trigonal aluminum monotelluride (P-3m1), carriers: electrons
functional: PBEsol, with the gap widened to HSE06's
electronic part of the relative permittivity after widening the bandgap to that of HSE06: 7.2
ε_static (E_g widened to the HSE06 value): 8.8

tetragonal bismuth oxyselenide (I4/mmm)
functional: PBEsol, with the gap widened to HSE06's
electronic part of the relative permittivity after widening the bandgap to that of HSE06: 10.9
ε_static (E_g widened to the HSE06 value): 215.9